DFT results

HSE06-D3(BJ)//r2SCAN+rVV10 predicts that the reaction [C2F3O2]* + Hf(NMe2)4 → NMe2* + [C2F3O2]Hf(NMe2)3 (Hf(NMe2)4 = tetrakis(dimethylamido)hafnium) at a full inhibitor layer of CF3COOH (bound by CF3COOH + OH* → C2O2F3* + H2O; 3.4 per nm²) on amorphous SiO$_2$ with 4.1 OH per 100 Å² of surface (1.45 nm² supercell) (remark: not checked against measurements; a higher saddle may lie on the way; from a constrained structure, not a true saddle; one patch of a glass that a learned potential made; the slab has a lower form) has a ΔE‡ relative to the separated reactants of -0.28 eV.
rev-vdW-DF2//r2SCAN+rVV10 gives the reaction Mo(PhEt)2 → Mo(PhEt)* + PhEt (Mo(PhEt)2 = bis(ethylbenzene)molybdenum) at a full inhibitor layer of butanal (bound by butanal → C4H8O*; 0.9 per nm²) on amorphous Si$_3$N$_4$ surface with 4.3 NH$_2$ nm⁻² and 4.3 NH nm⁻² (1.16 nm² supercell) (remark: not checked against measurements; from a constrained structure, not a true saddle; its edge-sharing tetrahedra may be unusually reactive; one patch of a glass that a learned potential made; the slab has a lower form) a ΔE‡ relative to the separated reactants of 0.52 eV and a transition-state destabilization by the inhibitor (positive if raised), inhibited minus uninhibited surface at their respective best sites of -0.36 eV.
optB88-vdW//r2SCAN+rVV10 gives the reaction Mo(C6H6)2 → Mo(C6H6)* + C6H6 on amorphous Al2O3 with 7.2 OH per nm² (1.11 nm² cell) (remark: r2SCAN+rVV10 missed its lab check on barriers; a higher saddle may lie on the way; a lower path may exist; a structure isn't fully relaxed; one patch of a glass that a learned potential made; the slab has a lower form) a ΔE‡ relative to the separated reactants of 0.62 eV.
r2SCAN+rVV10 predicts that the reaction O-H* + HfI4 → O-HfI3* + HI at a full inhibitor layer of acetylacetone (enol) (bound by Hacac + OH* → C5H7O2* + H2O; 3.3 per nm²), less one molecule per cell, on amorphous HfO2 with 6.7 OH per nm² (1.19 nm² cell) (remark: not checked against measurements; an unconfirmed saddle; one patch of a glass that a learned potential made) has a ΔE‡ relative to the separated reactants of -0.14 eV, a ΔE‡ (from the adsorbed state) of 1.24 eV and a transition-state destabilization by the inhibitor (positive if raised), inhibited minus uninhibited surface at their respective best sites of 2.00 eV.
optB88-vdW//r2SCAN+rVV10 gives the reaction [C2H3O]* + Hf(NMe2)4 → NMe2* + [C2H3O]Hf(NMe2)3* (Hf(NMe2)4 = tetrakis(dimethylamido)hafnium) at a full inhibitor layer of acetic acid (bound by AcOH → C2H3O* + O* + ½ H2; 3.9 per nm²) on pristine Mo(110) (1.54 nm² supercell) (remark: not checked against measurements) a ΔE‡ relative to the separated reactants of -0.06 eV, a ΔE‡ (from the adsorbed state) of 1.02 eV and a ΔE$_r$ for forming the adsorbed products from the non-interacting reactants of -0.67 eV.
r2SCAN+rVV10 gives the reaction [C2H5O]* + HfCp(NMe2)3 → NMe2* + [C2H5O]Hf(C5H5)(NMe2)2 (HfCp(NMe2)3 = (cyclopentadienyl)tris(dimethylamido)hafnium) at a full inhibitor layer of ethanol (bound by EtOH → C2H5O* + ½ H2; 5.7 per nm²) on pristine Ru(0001) (1.57 nm² supercell) (remark: not checked against measurements; a lower path may exist; an inhibitor lifts off the surface, over an unknown barrier; from a constrained structure, not a true saddle) a ΔE‡ relative to the separated reactants of 1.14 eV and a ΔE‡ (from the adsorbed state) of 1.78 eV.
r2SCAN+rVV10 gives the reaction Ru(tmm)(CO)3 → Ru(tmm)(CO)3* (between the inhibitors; Ru(tmm)(CO)3 = tricarbonyl(trimethylenemethane)ruthenium) at a full inhibitor layer of butanal (bound by butanal → C4H7O* + ½ H2; 4.0 per nm²), less one molecule per cell, on pristine W(110) (1.48 nm² supercell) (remark: not checked against measurements; the inhibitors move aside, over an unknown barrier; the top may be a constrained point on the way into the layer) a ΔE‡ relative to the separated reactants of 0.03 eV and a ΔE‡ (from the adsorbed state) of 0.94 eV.
r2SCAN+rVV10 predicts that the reaction Ta(NMe2)5 → C10H29N5Ta* + H* (by C-H scission; Ta(NMe2)5 = pentakis(dimethylamido)tantalum) at a full inhibitor layer of butanethiol (bound by BuSH → C4H9S* + ½ H2; 6.1 per nm²), less one molecule per cell, on pristine Cu(111) (1.48 nm² supercell) (remark: not checked against measurements; a surface atom is drawn up, over an unknown barrier; from a constrained structure, not a true saddle) has a ΔE‡ relative to the separated reactants of 3.12 eV, a ΔE‡ (from the adsorbed state) of 3.72 eV and a transition-state destabilization by the inhibitor (positive if raised), inhibited minus uninhibited surface at their respective best sites of 3.77 eV.